{"formula": "Mg on W's site in amorphous WSi2", "case": "mean over sites", "xc": "RPBE on r2SCAN geometries", "remark": "not checked against measurements; a learned potential made the glass; only 2 sites gave a value; sites were chosen for an easy hop of the host's atom", "activation energy of the vacancy hop relative to that of W itself (difference in barriers minus vacancy binding) [eV]": -1.88}
{"formula": "Zn on W's site in amorphous Ni55W45", "case": "mean over sites", "xc": "r²SCAN", "remark": "this method missed its lab check; a learned potential made the glass; only 1 site gave a value; sites were chosen for an easy hop of the host's atom", "activation energy of the vacancy hop relative to that of W itself (difference in barriers minus vacancy binding) [eV]": -0.87}